Calculated properties

A neutral Al vacancy (V_Al) in AlAsIn2N2 (No. 44) (30-atom cell) was studied in r²SCAN, where its maximum displacement of a host atom from its unrelaxed position equals 1.251 Å.

Within r²SCAN+rVV10, neutral H in an interstitial position (H_i) in Mo3S6Te2W (No. 6) (24-atom cell) is found to have a maximum displacement of a host atom from its unrelaxed position of 0.070 Å.

Within r²SCAN, a neutral N interstitial in Ti8N3O (C2/m) (36-atom cell) is found to have a maximum displacement of a host atom from its unrelaxed position of 0.159 Å.

Within r²SCAN, a neutral La vacancy (V_La) in CCr2La2Si2 (No. 139) (35-atom cell) is found to have a maximum displacement of a host atom from its unrelaxed position of 0.080 Å.

Within r²SCAN, a neutral C self-interstitial (C_i) in C2N3Nb3Ta2 (No. 156) (40-atom cell) is found to have a maximum displacement of a host atom from its unrelaxed position of 0.088 Å.

Within r²SCAN, neutral B on the Al site (B_Al) in titanium aluminum boride Ti3AlB4 (No. 47) (32-atom cell) is found to have a maximum displacement of a host atom from its unrelaxed position of 0.100 Å.

A neutral C interstitial in CaBi (P4/mmm) (32-atom cell) was studied in r²SCAN, where its maximum displacement of a host atom from its unrelaxed position equals 0.149 Å.

A neutral C interstitial in Zr4NbN5 (R-3m) (30-atom cell) was studied in r²SCAN, where its maximum displacement of a host atom from its unrelaxed position equals 0.598 Å.